Calculated properties

| compound | symmetry | case | theory | remark | surface energy γ [J m-2] |
|---|---|---|---|---|---|
| NiTc(201) slab | P4/mmm | - | DFT (r2SCAN) | - | 2.7 |
| SiAs4Te7 | P-3m1 | (0001) surface | r2SCAN+rVV10 | - | 0.2 |
| rock-salt LaN(210) slab | - | - | DFT (r2SCAN) | - | 0.9 |
| MnCa2F6(10-10) slab | P-3m1 | - | r2SCAN+U | - | 0.6 |
| Al2Ag9Ca(210) slab | I41/amd | - | DFT (r2SCAN) | - | 0.9 |
| ScHf2N3 | P-3m1 | (10-12) surface | DFT (r2SCAN) | - | 1.6 |
| LiYS2 | R-3m | (0001) surface | r2SCAN+rVV10 | - | 0.5 |
| Ir3CaB2(20-21) slab | P6/mmm | - | DFT (r2SCAN) | - | 2.1 |
| LaZrTa3O11 | P6322 | (10-10) surface | DFT (r2SCAN) | - | 1.1 |
| monoclinic Al2SrO4(10-2) slab | - | - | DFT (r2SCAN) | - | 1.4 |
| HgCu2GeSeS3(11-1) slab | Cm | - | DFT (r2SCAN) | - | 0.4 |
| Mn2CaF6(110) slab | P42/mnm | - | r2SCAN+U | - | 0.6 |
| SnS2(311) slab | Fd-3m | - | DFT (r2SCAN) | - | 0.4 |
| WZrN2(102) slab | P4/mmm | - | DFT (r2SCAN) | - | 0.8 |
| SiTeS(101) slab | C2/m | - | DFT (r2SCAN) | - | 0.0 |
| MnFe | Pmma | (010) surface | DFT (r2SCAN) | - | 1.9 |
| Mg3Sr2H10(10-1) slab | C2/m | - | DFT (r2SCAN) | - | 0.6 |
| ZnBeSi2P4(100) slab | I-4 | - | r2SCAN+rVV10 | - | 1.3 |
| CoMn2Ge(100) slab | I-4m2 | - | DFT (r2SCAN) | - | 1.8 |
| Co2GeP(120) slab | Pmn21 | no spin | DFT (r2SCAN) | - | 1.9 |
| ordered CuGaTe1.5S0.5(101) slab | C2 | - | r2SCAN+rVV10 | - | 0.5 |
| Fe7Al12 | P-1 | (1-10) surface | DFT (PBEsol) | - | 2.1 |
| Ni4MoAs2(210) slab | P42/mnm | no spin | DFT (r2SCAN) | - | 1.3 |
| PbSb2O6(0001) slab | P-31m | - | DFT (r2SCAN) | - | 0.4 |
| AlYSe3(010) slab | Ama2 | - | r2SCAN+rVV10 | - | 0.1 |
| POBr3(010) slab | Pnma | - | r2SCAN+rVV10 | - | 0.1 |
| TaZr3Si2(110) slab | Fmm2 | - | DFT (r2SCAN) | - | 2.3 |
| In8PtLi2(101) slab | P4/mmm | - | DFT (r2SCAN) | - | 0.6 |
| Mn2Pd5Zn | Pbam | (031) surface | DFT (r2SCAN) | - | 1.6 |
| Zr2S | Pnnm | (100) surface | DFT (PBEsol) | - | 1.4 |
| Sr3Ga2O6 | R-3 | (21-31) surface | DFT (r2SCAN) | may be polar | 1.0 |
| ScAsO3 | R3m | (12-32) surface | DFT (r2SCAN) | - | 0.9 |